First-principles data

Calculations on a Pb-on-Al substitution (Pb_Al) in ordered In0.5Al0.5P (P-4m2) with DD-RSH-CAM yield a shortest Pb–P bond length, q = +1 of 2.58 Å, an off-center displacement of Pb (charge state +1) of 0.01 Å, a shortest Pb–P bond length, q = -1 of 2.75 Å and an off-center displacement of Pb (charge state -1) of 0.25 Å.